Crystal & Symmetry & Functional & Fröhlich scattering fraction for electrons in the impurity-free crystal at 900 K [%] & AMSET n-type PF_best/PF_worst at 900 K and the optimal doping for the best axis & Maximum n-type power factor along the best axis at 900 K (AMSET) [μW/(cm K²)] & AMSET n-type conductivity at 900 K for n = 10¹⁹ cm⁻³ [S/cm] & μ$_{n}$ from AMSET at 900 K and 10¹⁹ electrons/cm³ [cm²/(V s)] \\
\hline
Mg$_{3}$CdTe$_{4}$ & P-43m, no. 215 & AMSET without the carriers' screening of phonons (r²SCAN's bands fitted to HSE06's, with spin-orbit coupling) & 96 & 1.0 & 5.1 & 67 & 42 \\
La$_{3}$AgSnSe$_{7}$ & P6$_{3}$, no. 173 & AMSET without the carriers' screening of phonons (r²SCAN's bands fitted to HSE06's, with spin-orbit coupling) & 91 & 7.3 & 8.9 & 4 & 2 \\